First-principles data

The band of the rock of CH3 bonded to Al (the lower in wavenumber of 2 such; 2 modes per cell) at the reacting site after the step Hf-O-H* + AlMe3 → Hf-O-AlMe2* + CH4 (earlier: HfCl4 binds at O-H and loses Cl as HCl, then H2O replaces the grafted group's Cl with OH, releasing HCl (three times)) on α-cristobalite SiO2(101) with a single-silanol density of 4.9 nm⁻² (1.6 nm² supercell) was studied in r2SCAN+rVV10 (remark: such values missed their lab check in r2SCAN+rVV10; the product may have lower forms), where its harmonic wavenumber of the band's lowest mode equals 603 cm-1 and its harmonic wavenumber of the band's highest mode equals 610 cm-1.
The band of the bend of GeH bonded to three Ge (2 modes per cell) at the reacting site after the step PH3(g) → PH2* + H* (at the two atoms of one dimer (bare Ge and bare Ge)) on pristine Ge(001)(2×1) (2.6 nm² supercell) was studied in PBEsol (remark: not checked against measurements; the product may have lower forms; rough, from few k-points), where its infrared intensity (per cell, summed over both in-plane directions) equals 1100 km/mol.
the second transition state in the aqueous oxidation of the Si-Si bond of Si(SiH3)(OH)2-SiH3 (a cluster model of silicon) by H2O2 (6 further explicit waters, etchant at 1 mol/L, multistep oxidation; at this point: Si-O forms, Si-Si breaks, O-O breaks and H transfer) was studied in B3LYP-D4/C-PCM, where its Si-Si distance (bond to the leaving group) equals 2.447 Å and its magnitude of the imaginary frequency equals 462 cm-1.
InAs (F-43m) with N replacing 1.56% of the As atoms (2.8×10²⁰ cm⁻³) (uncharged dopants in a regular array, lattice held at its r2SCAN+rVV10 size and shape before doping, -43m symmetry at the dopant) was studied in r2SCAN (remark: not checked against measurements), where its mean nearest-neighbor distance of N equals 2.258 Å, its displacement of N from the lattice site equals 0.00 Å and its mean nearest-neighbor distance of the replaced atom in the undoped host equals 2.634 Å.
Within r2SCAN ΔSCF, a Ga atom (with a share of the trapped electrons; neighbours O at 1.84, 1.92 and 1.95 Å; nearest metal In at 2.67 Å; 3.8 Å from the defect) at interstitial H (charge -1; as a hydroxyl; nearest metals In at 2.5 Å, In at 2.5 Å, Zn at 2.9 Å, In at 2.9 Å and Zn at 3.0 Å) in amorphous multicomponent oxide with In, Ga and Zn cations in a mole ratio of 2:1:3 (remark: not checked against measurements; a learned potential made the glass; metals trap two of the electrons, and in HSE06 such forms are almost never as stable as charge +1; includes a lasting rearrangement of the glass; without the cell's charged background, about 0.2 eV higher per unit of positive charge) is found to have a core-level Ga 2p binding-energy shift (relative to its element's mean in the defect-free film) of -0.39 eV.
Within LAK on r2SCAN geometries, cubic BN (F-43m) doped with S on 1.56% of the N sites (1.3×10²¹ cm⁻³) (periodically repeated neutral dopants, lattice constants fixed at the undoped r2SCAN values, no SOC) (remark: not checked against measurements) is found to have a shift on doping of the lowest level into which the conduction band edge splits of -0.195 eV, a spectral weight of the lowest level into which the conduction band edge splits of 33 %, a shift on doping of the second-lowest level into which the conduction band edge splits of -0.150 eV and a spectral weight of the second-lowest level into which the conduction band edge splits of 66 %.
an undercoordinated Si atom (two bonds to O, one to Si, one dangling) near the boundary between SiO2 and the (110) surface of Si0.75Ge0.25 strained to a Si substrate (1.4 Å into the amorphous SiO2 from interface 1, total charge -1, reaction: Si-H → H in one of that atom's back bonds) was studied in r2SCAN (remark: one path at one site in one model; the bonds that change differ from those named; an end point may not be fully relaxed; the same calculation in HSE06 missed its lab check), where its energy of the transition state relative to the neutral passivated site alone and an electron at the conduction edge of Si0.75Ge0.25 equals 2.79 eV.
Within r2SCAN on HSE06 geometries, Ba_Hf-Nb_Hf in m-hafnium(IV) oxide (charge state 0, total spin 1/2, approximate point group C1) (remark: this charge is never the stable one) is found to have a net spin on all the Ba atoms of 0.02 electrons, a net spin on all the Hf atoms of -0.03 electrons, a net spin on all the Nb atoms of 0.00 electrons and a net spin on all the O atoms of 1.00 electrons.
Within ωB97M-V/SMD//B3LYP-D4, the Si–N scission of a water-solvated silicon nitride cluster (Si(OH)3-NHSi(NH2)3) by HF in combination with the H3O⁺ cation (3 extra explicit H2O, [preassociated etchant] = 1 M, associative alternative to the lowest-energy path found) (remark: this method missed its lab check; ωB97M-V's Si-N barriers are far below those from measured etch rates) is found to have a Gibbs energy barrier at 25 °C (largest rise from the reactants or any minimum reached first) of 49.0 kJ/mol.
The etch step *Al + *OH + HCl(g) + H2O(g) → *Al-Cl + H2O(g) + H2O(g) (HCl turning OH into H2O, with H2O as the proton's relay) on hydroxylated α-Al2O3(0001), with 5.1 terminal OH and 5.1 bridging OH per nm² (1.37 nm² cell) was studied in rev-vdW-DF2//r2SCAN+rVV10 (remark: not checked against measurements), where its co-adsorption energy of both molecules before reaction (negative if bound) equals -1.23 eV, its reaction energy (from the separated reactants to the separated products) equals -0.22 eV, its reaction energy (from the separated reactants to the separated products, at the best site found) equals -0.31 eV, its reaction energy (from the separated reactants to the adsorbed products, before desorption) equals -1.89 eV and its desorption energy of both gaseous products equals 1.68 eV.
ZrO2, tetragonal, S.G. P42/nmc, cation sites 6.25% Ca and 6.25% Mo (zero external stress, random alloy modelled by one Zr28Ca2Mo2O64 SQS) was studied in r2SCAN+rVV10, where its volume per cation site equals 33.94 Å³.
the transition state of the gas-phase protolysis Al(C2H5)(OH)2 + H2O → Al(OH)3 + C2H6 (singlet path) was studied in ωB97X-D3(BJ), where its magnitude of the imaginary frequency equals 1235 cm-1, its Al-H distance (additional bond between the two reactants) equals 1.79 Å, its Al-H Mayer bond order (additional bond between the two reactants) equals 0.14 and its total Hirshfeld charge on the first reactant's atoms equals -0.05 e.
Within r2SCAN+rVV10, Pca2₁ Hf0.75Zr0.25O2 with 12.5% Gd on cation sites, compensated by vacancies on 3.12% of O sites (zero external stress, random alloy modelled by one Hf21Zr7Gd4O62 SQS) is found to have a volume per cation site of 34.23 Å³ and a mean polar displacement of the anions from their fluorite sites of 0.242 Å.
Within rev-vdW-DF2//r2SCAN+rVV10, the etch step (*N)2(*NH)Si(OH) + HF(g) + H2O(g) → (*N)2SiF(OH)···*NH2 + H2O(g) (HF adding across the Si-N back bond (to *NH), with H2O as the proton's relay) on β-Si3N4(0001) (NH2: 6.0 nm⁻², NH: 6.0 nm⁻²) (1.50 nm² supercell) (remark: not checked against measurements; a proton is already shared or passed in the adsorbed state) is found to have a co-adsorption energy of both molecules before reaction (negative if bound) of -1.32 eV.
An ordered alloy with Nb on 1 of 16 Ru sites in Ru in P63/mmc (neutral Ru15Nb cell of symmetry P-6m2) was studied in r2SCAN (remark: good to about 1 Å³), where its volume change per Nb atom (from the pure host) equals 3.9 Å³.
Ni(EtCp)2 adsorbed on Ni/Si-terminated NiSi(111) precovered with 2.6 H per nm² (1.54 nm² surface supercell) was studied in r2SCAN+rVV10//rev-vdW-DF2 (remark: the same calculation in rev-vdW-DF2 missed its lab check on clean surfaces), where its adsorption energy (negative if bound) equals -1.62 eV and its change in adsorption energy from the clean surface (positive if weaker) equals 0.41 eV.
The O atom (of those within 4 Å) whose 1s level changes most at an O vacancy (charge 0) in a-InGaO (In:Ga = 3:1) was studied in HSE06 ΔSCF on r2SCAN geometries (remark: not checked against measurements; a learned potential made the glass; some sites may ionize in a larger cell; some sites aren't minima in HSE06; some sites include a lasting rearrangement of the glass), where its core-level O 1s binding-energy shift (relative to its element's mean in the defect-free film, mean over the 3 sites where it's bonded to 3 In and 1 Ga) equals 0.45 eV, its core-level O 1s binding-energy shift (relative to its element's mean in the defect-free film, mean over the 5 sites where it's bonded to 4 In) equals 0.04 eV and its core-level O 1s binding-energy shift (relative to its element's mean in the defect-free film, mean over the 3 sites where it's bonded to 1 In and 2 Ga) equals 0.14 eV.
gaseous ZrCl4(NCMe) (name: (acetonitrile)tetrachlorozirconium) was studied in G0W0@ωB97X-D3(BJ)//ωB97X-D3(BJ) (remark: not checked against measurements), where its binding energy of occupied level 1 (counted from the highest, with levels of like energy grouped) equals 11.0 eV, its binding energy of occupied level 2 (counted from the highest, with levels of like energy grouped) equals 11.4 eV, its binding energy of occupied level 3 (counted from the highest, with levels of like energy grouped) equals 11.4 eV, its binding energy of occupied level 4 (counted from the highest, with levels of like energy grouped) equals 11.8 eV, its binding energy of occupied level 5 (counted from the highest, with levels of like energy grouped) equals 12.2 eV and its binding energy of occupied level 6 (counted from the highest, with levels of like energy grouped) equals 12.4 eV.
Au_Si-Ge_Si in elemental silicon (Si) (charge 0, spin 3/2, about C3v symmetry, nucleus: Si with 4 Si at 2.34 to 2.36 Å, 3.87 Å from the atom with the most spin, mean of 6 alike) was studied in HSE06 (remark: the ground state is unsure; the isotropic part lacks core polarization), where its principal ²⁹Si hyperfine value (smallest in size) equals -2.35 MHz, its principal ²⁹Si hyperfine value (middle in size) equals -2.45 MHz and its principal ²⁹Si hyperfine value (largest in size) equals -6.38 MHz.
Zr-site Ag in amorphous Ni50Zr50 (site average) was studied in r2SCAN (remark: not checked against measurements; a learned potential made the glass; only 1 site gave a value; sites were chosen for an easy hop of the host's atom), where its binding energy to a neighbouring Zr vacancy (positive if they attract) equals -0.17 eV and its barrier to hop into a neighbouring Zr vacancy equals 0.28 eV.
Co at a Si site of the coincidence interface joining the (110) face of tetragonal MoSi2 to the (0001) face of β-Si3N4 (most compressed Si site, solute density 1/0.53 nm⁻², coincidence cell 3:1, twist 29.9°, ε(Si3N4) = 3.1%, 2.8%) was studied in r2SCAN (remark: not checked against measurements; an idealized interface, with no sites tried inside the Si3N4), where its segregation energy from a substitutional site in bulk MoSi2 (negative if bound) equals -0.71 eV.
a freestanding ZrO2 membrane with (001) faces and 6 cation layers, derived from the monoclinic P21/c polymorph (p(2×1), clean surfaces, 1 substitutional Nb at Zr sites with 1 N at O sites per 54 Å² cell, dopants in the surface cation layer) was studied in r2SCAN+rVV10 (remark: not checked against measurements), where its shortest distance from Nb to N equals 1.98 Å and its mean change in the bond vectors far from the dopants equals 0.00 Å.
the reaction SiH3Cl* → SiH2Cl* + H* on Si-terminated MnP-type RhSi(011) (axes b < a < c) precovered with 8.8 Cl per nm² (1.58 nm² cell) was studied in harmonic transition-state theory on RPBE//rev-vdW-DF2, where its log10 of the reaction probability per collision from the gas (300 °C, if the layer doesn't block it) equals -19.9.
Cl_O-Nb_Zr in m-zirconium(IV) oxide (charge -1, spin 1/2, on the O site with 3 Zr at a mean 2.09 Å, about C1 symmetry, nucleus: Zr with 7 O at 2.11 to 2.31 Å, 3.02 Å from the atom with the most spin) was studied in HSE06 (remark: hardly checked against measurements for such a metal; the isotropic part is numerically unsure by about 3 MHz; the isotropic part lacks core polarization), where its principal ⁹¹Zr hyperfine value (smallest in size) equals -2.78 MHz, its principal ⁹¹Zr hyperfine value (middle in size) equals -7.94 MHz and its principal ⁹¹Zr hyperfine value (largest in size) equals -10.3 MHz.
Within r2SCAN, an In atom (bonded to 6 O; 2.42 Å from the defect) at an O vacancy holding two H (charge +2; as one H on metal and a hydroxyl; the missing O was bonded to 4 In; nearest metals In at 2.0 Å, In at 2.3 Å, In at 2.4 Å, In at 2.9 Å and In at 4.0 Å) in In2O3 in the amorphous phase (remark: such values missed their lab check, which had only other elements; a learned potential made the glass) is found to have a quadrupole coupling C_Q of ¹¹⁵In of 244 MHz and a field-gradient asymmetry η of 0.66.
Ru diffusion along the coincidence interface of Cu(111) with Ti(0001) (4:3 coincidence cell, rotation angle 30°, Ti strained by -0.6% and -0.6%) was studied in RPBE (remark: the same calculation in r2SCAN missed its lab check; an idealized interface; metastable, as the host can rebuild around the defect; the defect probably lies lower away from the interface), where its energy of the Ru interstitial or interstitialcy above the most stable state of Ru there equals 1.06 eV.
the aqueous cleavage of the Si-H bond of SiH(SiH3)(OH)-H (a cluster model of silicon) by HF2⁻ (3 further explicit waters, etchant at 1 mol/L, associative path) was studied in ωB97M-V/C-PCM//B3LYP-D4 (remark: this method missed its lab check), where its Gibbs energy of the reactant complex relative to the separated reactants (25 °C) equals 21.6 kJ/mol, its Gibbs energy of the first transition state relative to the separated reactants (Si-F forms, 25 °C) equals 57.8 kJ/mol, its Gibbs energy of the intermediate relative to the separated reactants (adduct, 25 °C) equals 30.6 kJ/mol, its Gibbs energy of the second transition state relative to the separated reactants (Si-H breaks and H transfer, 25 °C) equals 50.0 kJ/mol and its Gibbs energy of the product complex relative to the separated reactants (25 °C) equals -83.3 kJ/mol.
Within PBE0-D3(BJ)/SMD//B3LYP-D4, the aqueous cleavage of the Si-O bond of Si(OSiH3)2(O⁻)-OSiH3 (a cluster model of SiO2 in an alkali) by HF (microsolvated by 3 extra waters, 1 mol/L etchant, associative route) (remark: this method missed its lab check) is found to have a Gibbs energy of the reactant complex relative to the separated reactants (25 °C) of -33.5 kJ/mol, a Gibbs energy of the first transition state relative to the separated reactants (Si-F forms, 25 °C) of -3.2 kJ/mol, a Gibbs energy of the intermediate relative to the separated reactants (adduct, 25 °C) of -21.2 kJ/mol, a Gibbs energy of the second transition state relative to the separated reactants (Si-O breaks, 25 °C) of 21.6 kJ/mol and a Gibbs energy of the product complex relative to the separated reactants (25 °C) of -24.9 kJ/mol.
A W_Ti center in rutile titanium(IV) oxide in P42/mnm, #136 (overall spin moment 0 μB when the defect charge is +2, 1 μB when it is +1) was studied in HISS (remark: depends on the cell's size; the host also self-traps holes; such values missed their lab check), where its emission width at 0 K (hole capture at charge +1) equals 0.56 eV.
An In atom (neighbours O at 2.07, 2.15, 2.18, 2.22, 2.23 and 2.33 Å; nearest metal Zn at 2.99 Å; 4.77 Å from the defect) at an O vacancy holding one H (charge 0; as H on metal; the missing O was bonded to 2 In and 2 Zn; nearest metals In at 2.0 Å, Zn at 2.1 Å, In at 2.2 Å, Zn at 2.2 Å and Zn at 3.5 Å) in amorphous multicomponent oxide with In, Ga and Zn cations in a mole ratio of 1:1:2 was studied in r2SCAN (remark: not checked against measurements; a learned potential made the glass; this method's Ga and In couplings were 30 to 70% too small in two measured radicals; the isotropic part lacks core polarization; this form is never the stable one in HSE06), where its isotropic ¹¹⁵In hyperfine coupling equals 71.5 MHz, its principal ¹¹⁵In hyperfine value (smallest in size) equals 70.9 MHz, its principal ¹¹⁵In hyperfine value (middle in size) equals 71.3 MHz and its principal ¹¹⁵In hyperfine value (largest in size) equals 72.4 MHz.
Within PBEsol, random substitution of cobalt by rhodium in cobalt disilicide (CoSi2) in Fm-3m, #225 (12.1 defects per 100 lattice sites, i.e. 36% of the Co sublattice) is found to have a density of 5.46 g/cm³ and a volume change from the perfect crystal with as many sites (uncertain by 0.5 points or more) of 6.2 %.
Within PBE0-D3(BJ)/SMD//B3LYP-D4, the silicon nitride wet-etch step in which aqueous F⁻ with NH4⁺ breaks the Si-N bond of the model cluster Si(OH)F2-NHSiH3 (associative route in 1 M pre-associated etchant with 3 extra explicit solvent waters) (remark: this method missed its lab check; the change with temperature is unreliable; ωB97M-V's Si-N barriers are far below those from measured etch rates) is found to have a log10 of the Eyring rate per bond in s⁻¹ (80 °C, 1 mol/L of preassociated etchant) of 7.0.